corundum (aluminium oxide), carbon on the aluminum site complexed with yttrium on the aluminum site, charge 0, spin 1/2, about C1 symmetry
functional: PBEsol on HSE06 geometries
net spin on all the Al atoms: 0.06 electrons
net spin on all the C atoms: 0.61 electrons
net spin on all the O atoms: 0.32 electrons
net spin on all the Y atoms: 0.01 electrons

wurtzite aluminium nitride (P6_3mc), calcium on the aluminum site complexed with sulfur on the nitrogen site, charge +1, spin 1/2, about Cs symmetry
functional: PBEsol on HSE06 geometries
net spin on all the Al atoms: 0.02 electrons
net spin on all the Ca atoms: 0.04 electrons
net spin on all the N atoms: 0.94 electrons
net spin on all the S atoms: 0.00 electrons